DFT results

(0001) face of beta-Si3N4 carrying 6.0 NH2 sites and 6.0 NH sites per nm², band of the Hf-N stretch of NH2 bonded to Hf (mixed with the rock of NH2 bonded to Hf and Si; motion of the slab's own bonds; one mode per cell) at the reacting site after the step N-HfCl3* + NH3 → N-HfCl2(NH2)* + HCl (earlier: HfCl4 binds at N-H and loses Cl as HCl), 1.5 nm² cell / PBEsol (remark: such values missed their lab check in r2SCAN+rVV10; the product may have lower forms; less sure, as it couples to atoms that were held) / harmonic wavenumber 492 cm-1
clean Ir(111) slab, etch step O2(g) → O (on 1 Ir) + O (on 3 Ir) (O2 breaking its O-O bond), 1.02 nm² cell / transition-state theory on RPBE//r2SCAN+rVV10 (remark: not checked against measurements) / log10 of the rate constant of crossing the barrier in s⁻¹ (from the adsorbed state, 25 °C) 10.1 / log10 of the rate constant of crossing the barrier in s⁻¹ (from the adsorbed state, 250 °C) 11.4
gas-phase reaction of Ru(CH2CHCH2)2 with SiH2Cl2 giving the oxidative-addition product RuH(CH2CHCH2)2(SiHCl2) / ωB97X-D3(BJ) / transition-state entropy at 298 K and 1 bar (relative to the separated reactants, singlet path, step 2 of 2) -191.4 J/(mol K) / zero-point contribution to the transition-state enthalpy (relative to the separated reactants, singlet path, step 2 of 2) 8.4 kJ/mol
gaseous Ru(CNMe), name: (methyl isocyanide)ruthenium / ωB97M-V//ωB97X-D3(BJ) / Ru 4d share of the orbital emptied by vertical ionization 100 % / root-mean-square radius of the orbital emptied by vertical ionization 1.1 Å
a-TiO2 surface terminated by OH (4.1 nm⁻²), with Ru(dmbd)(CO)2 chemisorbed through loss of CO from Ru(dmbd)(CO)3, reaction Ru(dmbd)(CO)2* + H2 → Ru(dmbd)(CO)(H2)* + CO, 1.46 nm² cell / rev-vdW-DF2//r2SCAN+rVV10 (remark: not checked against measurements; one patch of a glass that a learned potential made; the ligand could probably leave far faster unaided) / activation barrier (from the adsorbed state) 1.87 eV / transition-state energy (relative to the separated reactants) 1.68 eV
free-standing ZrO2 slab (parent phase: non-polar orthorhombic Pbcn, orientation: (110), cation layers: 2), indexed on a 5.0 × 5.6 × 5.2 Å cell, bare, held to its symmetry / HSE06 on r2SCAN+rVV10 geometries (remark: not checked against measurements; the Pbcn crystal isn't quite a minimum; keeps its phase only while its symmetry is held; the k-mesh can miss a band edge) / ionisation energy (mean of both faces) 7.39 eV / electron affinity (mean of both faces) 1.74 eV / calculated band gap (counting any surface states) 5.6 eV
amorphous In-Ga-Zn oxide (In:Ga:Zn = 3:2:1), O atom (bonded to 3 In and 1 Ga; 3.84 Å from the defect) at interstitial H (charge -1; as H on metal; nearest metals Ga at 1.6 Å, In at 2.5 Å, In at 2.7 Å, Ga at 3.2 Å and Ga at 3.3 Å) / HSE06 on r2SCAN geometries (remark: such values missed their lab check; a learned potential made the glass; usually not the lowest form at this charge; includes a lasting rearrangement of the glass) / quadrupole coupling C_Q of ¹⁷O -2.39 MHz
wurtzite GaN (P63mc), Al on Ga's site next to interstitial N, charge +2, spin 1/2, about C1 symmetry, nucleus: Ga with 4 N at 1.94 to 1.96 Å, 3.95 Å from the atom with the most spin / r2SCAN on HSE06 geometries / quadrupole coupling eQVzz/h of ⁶⁹Ga 5.99 MHz / net spin on the atom (in its Voronoi cell) -0.001 electrons
gaseous Zn(NHMe)2, name: bis(methylamido)zinc / B2GP-PLYP-D3(BJ)//ωB97X-D3(BJ) (remark: not checked against measurements; the ion is at best metastable) / adiabatic electron affinity -0.25 eV / anion vertical detachment energy 0.80 eV
the reaction 1/2 [RuF5]2(g) + 5/4 [AlH(CH3)2]2(g) → Ru(s) + 5/2 Al(CH3)2F(g) + 5/2 HF(g) / ωB97M(2) with measured sublimation enthalpies (remark: the same calculation in ωB97M-V missed its lab check) / reaction enthalpy at 298 K -7.34 eV
the gas-phase reaction AsH2(OtBu) → AsH + tBuOH / PBE0-D3(BJ) (remark: not checked against measurements) / reaction enthalpy at 298 K 123.5 kJ/mol / reaction entropy at 298 K and 1 bar 150 J/(mol K)
monoclinic gallia, N_i defect, net spin 1 μB at charge +2 and 2 μB at charge +1, in a metastable form at charge +2 / DD-r2SCAN (remark: such values missed their lab check) / relaxation energy (charge +2, from the geometry of charge +1) 1.79 eV / Huang Rhys factor (charge +2, from the geometry of charge +1) 67 / effective phonon energy (charge +2, along the +2/+1 configuration coordinate) 24 meV / relaxation energy (charge +1, from the geometry of charge +2) 1.84 eV / Huang Rhys factor (charge +1, from the geometry of charge +2) 65 / effective phonon energy (charge +1, along the +2/+1 configuration coordinate) 25 meV
Cs adatom on a free-standing 1H-MoS2 monolayer with two neighbouring V_S2 column vacancies, top and bottom S missing in each / HSE06+rVV10 on r2SCAN+rVV10 geometries (remark: not checked against measurements) / barrier to pass through the sheet from where it lands 4.83 eV
Al3YN4 (No. 8), Cr_Y defect, an ordered alloy / HSE06 / distance from the Cr atom to its nearest neighbour, N (charge +2) 1.76 Å / displacement of the Cr atom from the lattice site (charge +2) 0.04 Å / distance from the Cr atom to its nearest neighbour, N (charge +1) 1.81 Å / displacement of the Cr atom from the lattice site (charge +1) 0.02 Å / distance from the Cr atom to its nearest neighbour, N (charge 0) 1.92 Å / displacement of the Cr atom from the lattice site (charge 0) 0.03 Å
C2H5 adsorption on Si-terminated MnP-type RhSi(011), axes ordered b < a < c / r2SCAN+rVV10//rev-vdW-DF2 (remark: the same calculation in rev-vdW-DF2 missed its lab check) / formation energy (against CH4(g) and H2(g)) 0.45 eV
O vacancy near the amorphous ZrO2/amorphous SiO2 interface, 0.3 Å into the amorphous ZrO2 from interface 1, total charge 0, reaction: the O vacancy + H2 → 2 H on its cations / RPBE + transition-state theory with a kT/h prefactor (remark: one path at one site in one model; the H2 is bound to the site; may include a change elsewhere in the stack; not checked against measurements) / log10 of the zero-point-corrected reverse rate per second (at 125 °C) -0.5 / log10 of the zero-point-corrected reverse rate per second (at 400 °C) 5.2
elemental silicon-I, Br_Si defect / r²SCAN / unpaired electrons (charge +2) 1 / unpaired electrons (charge +1) 0.0 / unpaired electrons (charge 0) 1 / local moment on the Br atom (charge +2, in its PAW sphere) 0.05 μB / local moment on the Br atom (charge 0, in its PAW sphere) 0.06 μB
product complex of the gas-phase abstraction Pt(CH3)2(cod) + OH → Pt(CH2)(CH3)(cod) + H2O, doublet; cod: 1,5-cyclooctadiene / ωB97X-D3(BJ) / C-H distance (bond that the reaction breaks) 2.51 Å / C-H Mayer bond order (bond that the reaction breaks) 0.04 / O-H distance (bond that the reaction forms) 0.97 Å / O-H Mayer bond order (bond that the reaction forms) 0.96
gaseous SeCl(NCO)⁻, doublet, anion of: chloro(isocyanato)selenium / ωB97X-D3(BJ) / zero-point energy 0.351 eV / lowest harmonic wavenumber 39 cm-1 / highest harmonic wavenumber 2294 cm-1
O vacancy near the interface of SiO2 on polar 4H-SiC surfaces, 1.7 Å into the amorphous SiO2 from interface 2, the C face, (000-1), of 4H-SiC against SiO2, at a site bonded to 2 Si / HSE06 (remark: one site in one model) / net spin moment (charge state -2) 0.00 μB / shortest distance across the vacancy, Si-Si (charge state -2) 3.74 Å
gas-phase dissociative ionization e⁻ + GaEtCl → GaEt⁺ + Cl + 2 e⁻ / B2GP-PLYP-D3(BJ)//ωB97X-D3(BJ) (remark: not checked against measurements) / thermochemical threshold energy at 0 K 10.36 eV
2,3-dimethyl-1,3-butadiene adsorbed on bare Cu(111), coverage 1.14 per nm², intact / r2SCAN+rVV10 / shortest bond from adsorbate C to surface Cu 2.12 Å / largest change in C-C bond length on adsorption 0.080 Å / largest change in C-H bond length on adsorption 0.012 Å
cyclic adsorbate cyclo[CH(CH2CH3)CH2CH2CH2CH2] on a Rh(211) slab / rev-vdW-DF2 / zero-point energy change on adsorption -0.11 eV / net Bader charge on the adsorbate 0.00 e / work function change on adsorption (one adsorbate per 1.07 nm²) -0.61 eV / highest harmonic wavenumber of the adsorbate 3003 cm-1
gaseous Zn(CH2Ph), name: (benzyl)zinc / ωB97M-V//ωB97X-D3(BJ) (remark: not checked against measurements) / adiabatic ionization energy 6.81 eV
IrO2Br + Br⁻ channel of DEA to gaseous IrO2Br2 / PBE0-D3(BJ)//ωB97X-D3(BJ) (remark: not checked against measurements) / thermochemical threshold energy at 0 K -2.17 eV
a rearranged form of bare monoclinic HfO2(001), after adsorbing 5.7 HBr per nm², 1.05 nm² cell / r2SCAN+rVV10 (remark: a rebuilt layer, which a real surface needn't reach) / mean Bader charge before the modification (lifted surface Hf bonded to 3 Br of the added atoms) 2.65 e / mean Bader charge after the modification (lifted surface Hf bonded to 3 Br of the added atoms) 2.53 e / mean length of the intact back bonds to O before the modification (lifted surface Hf bonded to 3 Br of the added atoms) 2.005 Å / mean length of the intact back bonds to O after the modification (lifted surface Hf bonded to 3 Br of the added atoms) 2.150 Å
As + As system (two neutral atoms in free space), lowest electronic state found, classical scattering by the repulsive part of the potential, by centre-of-mass energy / scalar-relativistic Hartree-Fock (remark: not checked against measurements) / momentum-transfer cross section (at 100 eV) 3.98 Å² / momentum-transfer cross section (at 300 eV) 2.45 Å² / momentum-transfer cross section (at 1000 eV) 1.37 Å² / momentum-transfer cross section (at 3000 eV) 0.711 Å²
gas-phase dissociation ZnMe(NCO) → ZnMe + NCO / r2SCAN-D4//ωB97X-D3(BJ) (remark: not checked against measurements) / bond dissociation energy at 0 K 4.47 eV
3C-SiC (F-43m), O on C's site next to a vacancy of Si, 3C polytype, charge 0, spin 1, about C3v symmetry, nucleus: Si with 4 C at 1.88 to 1.89 Å, 4.65 Å from the atom with the most spin, mean of 3 alike / r2SCAN on HSE06 geometries / net spin on the atom (in its Voronoi cell) 0.004 electrons
BH(PH3) + H⁻ channel of DEA to gaseous BH2(PH3) / r2SCAN-D4//ωB97X-D3(BJ) (remark: not checked against measurements) / thermochemical threshold energy at 0 K 3.35 eV
reaction Pt(cyclo[CH2CH2CHCHCH2CHCHCH])(CH3)2* → Pt(CH3)2* + cyclo[CH2CH2CHCHCH2CHCHCH]* on Si-terminated PtSi(011) (axes b < a < c) / optB88-vdW//rev-vdW-DF2 (remark: this method puts whole depositions too far uphill; a pose with a barely broken bond is lower; the surface itself rearranges) / reaction energy (each species adsorbed separately) -0.80 eV
P6_3mc GaN with a substitutional Zn_Ga concentration of 9.2×10²⁰ cm⁻³ (2.08% of Ga sites), periodic array of neutral dopants, at the undoped r2SCAN lattice, no spin-orbit coupling / r²SCAN (remark: the same calculation in HSE06 missed its lab check) / rise of the absorption edge (undoped host with as many holes in rigid bands) 0.229 eV / optical effective mass (undoped host with as many holes in rigid bands) 1.46 m_e / unscreened plasma energy (undoped host with as many holes in rigid bands) 0.931 eV